FeMg2BiO6 in R3, no. 146 by r2SCAN+U → average volume of bismuth atoms by Bader partitioning 12.8 Å3, average volume of magnesium atoms by Bader partitioning 4.7 Å3, average volume of iron atoms by Bader partitioning 8.0 Å3, average volume of oxygen atoms by Bader partitioning 13.5 Å3
Sn4PdRh3La2 in P-4m2, no. 115 by r2SCAN → volume-normalized absorption cross section of a small nanosphere in water (400–700 nm) 24 μm²/μm³, volume-normalized absorption cross section of a small nanosphere in water (700–1350 nm) 7.9 μm²/μm³
Mg6Zn5In in P2/m by r2SCAN → interband contribution to ε2 at 0.5 eV 99, interband contribution to ε2 at 0.75 eV 79, interband contribution to ε2 at 1 eV 49, interband contribution to ε2 at 1.25 eV 27, interband contribution to ε2 at 1.5 eV 13, interband contribution to ε2 at 2 eV 10
YSmCs2S4 in P2/m, no. 10 by r2SCAN+rVV10 shifted to the HSE06 gap → n(589 nm, E ⊥ ab) 2.23, refractive index at 589 nm for light polarized along b 2.30, refractive index at 589 nm for light polarized along a 2.30
SnFeHf in P-62m, no. 189 by r2SCAN → maximum spin moment within an atomic sphere 2.10 μ_B
MgTeO4 in Pbcn by r2SCAN shifted to the HSE06 gap → direct absorption edge (α = 1 μm⁻¹) 4.20 eV, calculated excess of the optical onset over the energy gap 0.31 eV, direct absorption edge (α = 10 μm⁻¹) 4.96 eV, α_dir(589 nm) 0.00 per μm, ideal solar cell efficiency η (thickness L = 0.5 μm, direct absorption) 0.0 %
NH4C2HO4 in P21/c, no. 14 by r2SCAN+rVV10 → first-order pressure coefficient of the electronic gap -69.9 meV/GPa, calculated ∂Eg/∂(ln V) 1.32 eV, calculated rate of change of the minimum vertical gap with the natural logarithm of volume 0.98 eV, bulk modulus B 18.9 GPa
L10 PdNi by HSE06 → calculated electronic band gap 0.0 eV
Zn2Ba5 in C2/c, no. 15 by r2SCAN → average volume of barium atoms by Bader partitioning 44.1 Å3, average volume of zinc atoms by Bader partitioning 54.9 Å3
K2Ge2Se5 in P21/m by r2SCAN+rVV10 → energy above the convex hull 0.0 meV per atom, cohesive energy per atom 3.40 eV/atom, D_calc 3.61 g/cc; vs experiment: K2Ge2Se5 (monoclinic, first modification): density = 3.59 g/cm³ (directly measured density)
Gd3ONTe2 in Pnma, no. 62 by r2SCAN → electron effective mass for density of states calculations 3.6 m_0, electron effective density of states (Nc) at 300 K 1.7e+20 cm^-3, gap to the next-higher conduction band in the same spin channel 0.00 eV, effective mass of holes 0.48 m_0, mh* (DOS) 1.4 m_0, effective density of states at the valence band edge at 300 K 4e+19 cm^-3
NiPt2Cu4 in P1 by r2SCAN → average volume per atom 13 Å3/atom